formula & space group & functional & result \\
\hline
Ca$_2$In & Pnma, #62 & r2SCAN+rVV10 & share of sunlight that a flat surface absorbs 42 %; plasmonic quality −ε1/ε2 at 300 nm 0.14; ratio of the second-greatest to the greatest of the three principal plasma energies 0.90 \\
Ba$_2$Bi & I4/mmm, #139 & r2SCAN+rVV10 & share of sunlight that a flat surface absorbs 66 %; plasmonic quality −ε1/ε2 at 633 nm 0.00; reflectance at 633 nm 37 % \\
Zr$_2$Se & Pnnm, #58 & DFT-r2SCAN & share of sunlight that a flat surface absorbs 45 %; plasmonic quality −ε1/ε2 at 633 nm 0.00; reflectance at 633 nm 53 %; transmittance of daylight through a film 10 nm thick 24 %; contrast of the reflectance between polarisations at 633 nm 6 points; ratio of the second-greatest to the greatest of the three principal plasma energies 0.68 \\
ScNiSi & Pnma, #62 & DFT-r2SCAN & share of sunlight that a flat surface absorbs 49 %; plasmonic quality −ε1/ε2 at 633 nm 0.00; reflectance at 633 nm 51 %; transmittance of daylight through a film 10 nm thick 29 %; contrast of the reflectance between polarisations at 633 nm 7 points; redness a* less yellowness b* -2 \\
Li$_2$MgIn$_2$ & P4/mbm, #127 & DFT-r2SCAN & share of sunlight that a flat surface absorbs 22 %; plasmonic quality −ε1/ε2 at 250 nm 1.82; reflectance at 250 nm 68 %; transmittance of daylight through a film 10 nm thick 19 % \\
delta′-niobium mononitride & - & DFT-r2SCAN & share of sunlight that a flat surface absorbs 56 %; transmittance of daylight through a film 200 nm thick 0.0 % \\
Ac$_2$SnTe$_4$Se$_3$ & Amm2, #38 & r2SCAN+rVV10 & share of sunlight that a flat surface absorbs 45 %; plasmonic quality −ε1/ε2 at 633 nm 0.04; reflectance at 633 nm 46 %; transmittance of daylight through a film 10 nm thick 60 %; contrast of the reflectance between polarisations at 633 nm 31 points; ratio of the second-greatest to the greatest of the three principal plasma energies 0.98 \\
ScAu & Pm-3m & DFT-r2SCAN & share of sunlight that a flat surface absorbs 41 %; plasmonic quality −ε1/ε2 at 633 nm 0.53; reflectance at 633 nm 48 %; transmittance of daylight through a film 10 nm thick 61 %; contrast of the reflectance between polarisations at 633 nm 0 points; ratio of the second-greatest to the greatest of the three principal plasma energies 1 \\